Relaxed structures from a DFT study of an ordered alloy with Hf on 1 of 16 Mo sites in Mo (Im-3m); neutral Mo15Hf cell of symmetry Pm-3m, in tension along [100]

They can include metastable forms, forms that only their symmetry keeps from distorting, and reference structures, such as a clean host or a free molecule. Many lattices were held, and may come from another functional.

The crystal with its guest (Mo15Hf), relaxed in r2SCAN with the lattice free:
{"group": "Pm-3m", "cell": {"a": 6.338}, "sites": [["Hf", "1a", 0, 0, 0], ["Mo", "1b", 0.5, 0.5, 0.5], ["Mo", "3c", 0, 0.5, 0.5], ["Mo", "3d", 0, 0, 0.5], ["Mo", "8g", 0.2532, 0.2532, 0.2532]]}

The crystal with its guest (Mo15Hf), relaxed in r2SCAN with its tensile strain held at 1% and its other strains free:
{"group": "P4/mmm", "cell": {"a": 6.321, "c": 6.401}, "sites": [["Hf", "1a", 0, 0, 0], ["Mo", "1b", 0, 0, 0.5], ["Mo", "1c", 0.5, 0.5, 0], ["Mo", "1d", 0.5, 0.5, 0.5], ["Mo", "2e", 0, 0.5, 0.5], ["Mo", "2f", 0, 0.5, 0], ["Mo", "8r", 0.2531, 0.2531, 0.2534]]}

The crystal with its guest (Mo15Hf), relaxed in r2SCAN with its tensile strain held at 2.5% and its other strains free:
{"group": "P4/mmm", "cell": {"a": 6.297, "c": 6.496}, "sites": [["Hf", "1a", 0, 0, 0], ["Mo", "1b", 0, 0, 0.5], ["Mo", "1c", 0.5, 0.5, 0], ["Mo", "1d", 0.5, 0.5, 0.5], ["Mo", "2e", 0, 0.5, 0.5], ["Mo", "2f", 0, 0.5, 0], ["Mo", "8r", 0.2531, 0.2531, 0.2538]]}

The crystal with its guest (Mo15Hf), relaxed in r2SCAN with its tensile strain held at 5% and its other strains free:
{"group": "P4/mmm", "cell": {"a": 6.258, "c": 6.654}, "sites": [["Hf", "1a", 0, 0, 0], ["Mo", "1b", 0, 0, 0.5], ["Mo", "1c", 0.5, 0.5, 0], ["Mo", "1d", 0.5, 0.5, 0.5], ["Mo", "2e", 0, 0.5, 0.5], ["Mo", "2f", 0, 0.5, 0], ["Mo", "8r", 0.2529, 0.2529, 0.2545]]}

The crystal with its guest (Mo15Hf), relaxed in r2SCAN with its tensile strain held at 7.5% and its other strains free:
{"group": "P4/mmm", "cell": {"a": 6.221, "c": 6.813}, "sites": [["Hf", "1a", 0, 0, 0], ["Mo", "1b", 0, 0, 0.5], ["Mo", "1c", 0.5, 0.5, 0], ["Mo", "1d", 0.5, 0.5, 0.5], ["Mo", "2e", 0, 0.5, 0.5], ["Mo", "2f", 0, 0.5, 0], ["Mo", "8r", 0.2528, 0.2528, 0.2553]]}

The crystal with its guest (Mo15Hf), relaxed in r2SCAN with its tensile strain held at 10% and its other strains free:
{"group": "P4/mmm", "cell": {"a": 6.18, "c": 6.971}, "sites": [["Hf", "1a", 0, 0, 0], ["Mo", "1b", 0, 0, 0.5], ["Mo", "1c", 0.5, 0.5, 0], ["Mo", "1d", 0.5, 0.5, 0.5], ["Mo", "2e", 0, 0.5, 0.5], ["Mo", "2f", 0, 0.5, 0], ["Mo", "8r", 0.2527, 0.2527, 0.2563]]}

The crystal with its guest (Mo15Hf), relaxed in r2SCAN with its tensile strain held at 15% and its other strains free:
{"group": "P4/mmm", "cell": {"a": 6.077, "c": 7.288}, "sites": [["Hf", "1a", 0, 0, 0], ["Mo", "1b", 0, 0, 0.5], ["Mo", "1c", 0.5, 0.5, 0], ["Mo", "1d", 0.5, 0.5, 0.5], ["Mo", "2e", 0, 0.5, 0.5], ["Mo", "2f", 0, 0.5, 0], ["Mo", "8r", 0.2522, 0.2522, 0.262]]}

The crystal with its guest (Mo15Hf), relaxed in r2SCAN with its tensile strain held at 17.5% and its other strains free:
{"group": "P4/mmm", "cell": {"a": 6.024, "c": 7.447}, "sites": [["Hf", "1a", 0, 0, 0], ["Mo", "1b", 0, 0, 0.5], ["Mo", "1c", 0.5, 0.5, 0], ["Mo", "1d", 0.5, 0.5, 0.5], ["Mo", "2e", 0, 0.5, 0.5], ["Mo", "2f", 0, 0.5, 0], ["Mo", "8r", 0.2523, 0.2523, 0.2656]]}

The crystal with its guest (Mo15Hf), relaxed in r2SCAN with its tensile strain held at 12.5% and its other strains free:
{"group": "P4/mmm", "cell": {"a": 6.132, "c": 7.13}, "sites": [["Hf", "1a", 0, 0, 0], ["Mo", "1b", 0, 0, 0.5], ["Mo", "1c", 0.5, 0.5, 0], ["Mo", "1d", 0.5, 0.5, 0.5], ["Mo", "2e", 0, 0.5, 0.5], ["Mo", "2f", 0, 0.5, 0], ["Mo", "8r", 0.2524, 0.2524, 0.2587]]}

The crystal with its guest (Mo15Hf), relaxed in r2SCAN with its tensile strain held at 13.35% and its other strains free:
{"group": "P4/mmm", "cell": {"a": 6.114, "c": 7.184}, "sites": [["Hf", "1a", 0, 0, 0], ["Mo", "1b", 0, 0, 0.5], ["Mo", "1c", 0.5, 0.5, 0], ["Mo", "1d", 0.5, 0.5, 0.5], ["Mo", "2e", 0, 0.5, 0.5], ["Mo", "2f", 0, 0.5, 0], ["Mo", "8r", 0.2523, 0.2523, 0.2598]]}

The crystal with its guest (Mo15Hf), relaxed in PBEsol with the lattice free:
{"group": "Pm-3m", "cell": {"a": 6.294}, "sites": [["Hf", "1a", 0, 0, 0], ["Mo", "1b", 0.5, 0.5, 0.5], ["Mo", "3c", 0, 0.5, 0.5], ["Mo", "3d", 0, 0, 0.5], ["Mo", "8g", 0.253, 0.253, 0.253]]}

The crystal with its guest (Mo15Hf), relaxed in PBEsol with its tensile strain held at 1% and its other strains free:
{"group": "P4/mmm", "cell": {"a": 6.278, "c": 6.357}, "sites": [["Hf", "1a", 0, 0, 0], ["Mo", "1b", 0, 0, 0.5], ["Mo", "1c", 0.5, 0.5, 0], ["Mo", "1d", 0.5, 0.5, 0.5], ["Mo", "2e", 0, 0.5, 0.5], ["Mo", "2f", 0, 0.5, 0], ["Mo", "8r", 0.2529, 0.2529, 0.2532]]}

The crystal with its guest (Mo15Hf), relaxed in PBEsol with its tensile strain held at 2.5% and its other strains free:
{"group": "P4/mmm", "cell": {"a": 6.253, "c": 6.452}, "sites": [["Hf", "1a", 0, 0, 0], ["Mo", "1b", 0, 0, 0.5], ["Mo", "1c", 0.5, 0.5, 0], ["Mo", "1d", 0.5, 0.5, 0.5], ["Mo", "2e", 0, 0.5, 0.5], ["Mo", "2f", 0, 0.5, 0], ["Mo", "8r", 0.2529, 0.2529, 0.2535]]}

The crystal with its guest (Mo15Hf), relaxed in PBEsol with its tensile strain held at 5% and its other strains free:
{"group": "P4/mmm", "cell": {"a": 6.215, "c": 6.609}, "sites": [["Hf", "1a", 0, 0, 0], ["Mo", "1b", 0, 0, 0.5], ["Mo", "1c", 0.5, 0.5, 0], ["Mo", "1d", 0.5, 0.5, 0.5], ["Mo", "2e", 0, 0.5, 0.5], ["Mo", "2f", 0, 0.5, 0], ["Mo", "8r", 0.2527, 0.2527, 0.2543]]}

The crystal with its guest (Mo15Hf), relaxed in PBEsol with its tensile strain held at 7.5% and its other strains free:
{"group": "P4/mmm", "cell": {"a": 6.175, "c": 6.766}, "sites": [["Hf", "1a", 0, 0, 0], ["Mo", "1b", 0, 0, 0.5], ["Mo", "1c", 0.5, 0.5, 0], ["Mo", "1d", 0.5, 0.5, 0.5], ["Mo", "2e", 0, 0.5, 0.5], ["Mo", "2f", 0, 0.5, 0], ["Mo", "8r", 0.2527, 0.2527, 0.2552]]}

The crystal with its guest (Mo15Hf), relaxed in PBEsol with its tensile strain held at 10% and its other strains free:
{"group": "P4/mmm", "cell": {"a": 6.132, "c": 6.924}, "sites": [["Hf", "1a", 0, 0, 0], ["Mo", "1b", 0, 0, 0.5], ["Mo", "1c", 0.5, 0.5, 0], ["Mo", "1d", 0.5, 0.5, 0.5], ["Mo", "2e", 0, 0.5, 0.5], ["Mo", "2f", 0, 0.5, 0], ["Mo", "8r", 0.2525, 0.2525, 0.2564]]}

The crystal with its guest (Mo15Hf), relaxed in PBEsol with its tensile strain held at 15% and its other strains free:
{"group": "P4/mmm", "cell": {"a": 6.028, "c": 7.238}, "sites": [["Hf", "1a", 0, 0, 0], ["Mo", "1b", 0, 0, 0.5], ["Mo", "1c", 0.5, 0.5, 0], ["Mo", "1d", 0.5, 0.5, 0.5], ["Mo", "2e", 0, 0.5, 0.5], ["Mo", "2f", 0, 0.5, 0], ["Mo", "8r", 0.2522, 0.2522, 0.2627]]}

The crystal with its guest (Mo15Hf), relaxed in PBEsol with its tensile strain held at 12.5% and its other strains free:
{"group": "P4/mmm", "cell": {"a": 6.083, "c": 7.081}, "sites": [["Hf", "1a", 0, 0, 0], ["Mo", "1b", 0, 0, 0.5], ["Mo", "1c", 0.5, 0.5, 0], ["Mo", "1d", 0.5, 0.5, 0.5], ["Mo", "2e", 0, 0.5, 0.5], ["Mo", "2f", 0, 0.5, 0], ["Mo", "8r", 0.2523, 0.2523, 0.2593]]}

The crystal with its guest (Mo15Hf), relaxed in PBEsol with its tensile strain held at 11.25% and its other strains free:
{"group": "P4/mmm", "cell": {"a": 6.108, "c": 7.002}, "sites": [["Hf", "1a", 0, 0, 0], ["Mo", "1b", 0, 0, 0.5], ["Mo", "1c", 0.5, 0.5, 0], ["Mo", "1d", 0.5, 0.5, 0.5], ["Mo", "2e", 0, 0.5, 0.5], ["Mo", "2f", 0, 0.5, 0], ["Mo", "8r", 0.2524, 0.2524, 0.2578]]}

The crystal with its guest (Mo15Hf), relaxed in RPBE with the lattice free:
{"group": "Pm-3m", "cell": {"a": 6.389}, "sites": [["Hf", "1a", 0, 0, 0], ["Mo", "1b", 0.5, 0.5, 0.5], ["Mo", "3c", 0, 0.5, 0.5], ["Mo", "3d", 0, 0, 0.5], ["Mo", "8g", 0.2533, 0.2533, 0.2533]]}

The crystal with its guest (Mo15Hf), relaxed in RPBE with its tensile strain held at 1% and its other strains free:
{"group": "P4/mmm", "cell": {"a": 6.372, "c": 6.453}, "sites": [["Hf", "1a", 0, 0, 0], ["Mo", "1b", 0, 0, 0.5], ["Mo", "1c", 0.5, 0.5, 0], ["Mo", "1d", 0.5, 0.5, 0.5], ["Mo", "2e", 0, 0.5, 0.5], ["Mo", "2f", 0, 0.5, 0], ["Mo", "8r", 0.2533, 0.2533, 0.2535]]}

The crystal with its guest (Mo15Hf), relaxed in RPBE with its tensile strain held at 2.5% and its other strains free:
{"group": "P4/mmm", "cell": {"a": 6.348, "c": 6.549}, "sites": [["Hf", "1a", 0, 0, 0], ["Mo", "1b", 0, 0, 0.5], ["Mo", "1c", 0.5, 0.5, 0], ["Mo", "1d", 0.5, 0.5, 0.5], ["Mo", "2e", 0, 0.5, 0.5], ["Mo", "2f", 0, 0.5, 0], ["Mo", "8r", 0.2532, 0.2532, 0.2539]]}

The crystal with its guest (Mo15Hf), relaxed in RPBE with its tensile strain held at 5% and its other strains free:
{"group": "P4/mmm", "cell": {"a": 6.308, "c": 6.708}, "sites": [["Hf", "1a", 0, 0, 0], ["Mo", "1b", 0, 0, 0.5], ["Mo", "1c", 0.5, 0.5, 0], ["Mo", "1d", 0.5, 0.5, 0.5], ["Mo", "2e", 0, 0.5, 0.5], ["Mo", "2f", 0, 0.5, 0], ["Mo", "8r", 0.253, 0.253, 0.2547]]}

The crystal with its guest (Mo15Hf), relaxed in RPBE with its tensile strain held at 7.5% and its other strains free:
{"group": "P4/mmm", "cell": {"a": 6.269, "c": 6.868}, "sites": [["Hf", "1a", 0, 0, 0], ["Mo", "1b", 0, 0, 0.5], ["Mo", "1c", 0.5, 0.5, 0], ["Mo", "1d", 0.5, 0.5, 0.5], ["Mo", "2e", 0, 0.5, 0.5], ["Mo", "2f", 0, 0.5, 0], ["Mo", "8r", 0.2529, 0.2529, 0.2557]]}

The crystal with its guest (Mo15Hf), relaxed in RPBE with its tensile strain held at 10% and its other strains free:
{"group": "P4/mmm", "cell": {"a": 6.227, "c": 7.028}, "sites": [["Hf", "1a", 0, 0, 0], ["Mo", "1b", 0, 0, 0.5], ["Mo", "1c", 0.5, 0.5, 0], ["Mo", "1d", 0.5, 0.5, 0.5], ["Mo", "2e", 0, 0.5, 0.5], ["Mo", "2f", 0, 0.5, 0], ["Mo", "8r", 0.2527, 0.2527, 0.2569]]}

The crystal with its guest (Mo15Hf), relaxed in RPBE with its tensile strain held at 15% and its other strains free:
{"group": "P4/mmm", "cell": {"a": 6.122, "c": 7.347}, "sites": [["Hf", "1a", 0, 0, 0], ["Mo", "1b", 0, 0, 0.5], ["Mo", "1c", 0.5, 0.5, 0], ["Mo", "1d", 0.5, 0.5, 0.5], ["Mo", "2e", 0, 0.5, 0.5], ["Mo", "2f", 0, 0.5, 0], ["Mo", "8r", 0.2523, 0.2523, 0.2633]]}

The crystal with its guest (Mo15Hf), relaxed in RPBE with its tensile strain held at 12.5% and its other strains free:
{"group": "P4/mmm", "cell": {"a": 6.177, "c": 7.188}, "sites": [["Hf", "1a", 0, 0, 0], ["Mo", "1b", 0, 0, 0.5], ["Mo", "1c", 0.5, 0.5, 0], ["Mo", "1d", 0.5, 0.5, 0.5], ["Mo", "2e", 0, 0.5, 0.5], ["Mo", "2f", 0, 0.5, 0], ["Mo", "8r", 0.2525, 0.2525, 0.2598]]}

The crystal with its guest (Mo15Hf), relaxed in RPBE with its tensile strain held at 11.25% and its other strains free:
{"group": "P4/mmm", "cell": {"a": 6.202, "c": 7.108}, "sites": [["Hf", "1a", 0, 0, 0], ["Mo", "1b", 0, 0, 0.5], ["Mo", "1c", 0.5, 0.5, 0], ["Mo", "1d", 0.5, 0.5, 0.5], ["Mo", "2e", 0, 0.5, 0.5], ["Mo", "2f", 0, 0.5, 0], ["Mo", "8r", 0.2526, 0.2526, 0.2583]]}

The crystal with its guest (Mo15Hf), relaxed in RPBE with its tensile strain held at 17.5% and its other strains free:
{"group": "P4/mmm", "cell": {"a": 6.064, "c": 7.507}, "sites": [["Hf", "1a", 0, 0, 0], ["Mo", "1b", 0, 0, 0.5], ["Mo", "1c", 0.5, 0.5, 0], ["Mo", "1d", 0.5, 0.5, 0.5], ["Mo", "2e", 0, 0.5, 0.5], ["Mo", "2f", 0, 0.5, 0], ["Mo", "8r", 0.2525, 0.2525, 0.2664]]}
